Calculated properties

- titanium(III) oxychloride (Pmmn, No. 59): BEEF-vdW heat of formation -2.37 eV/atom [expt.: formation enthalpy = -180 kcal/mol (298 K)]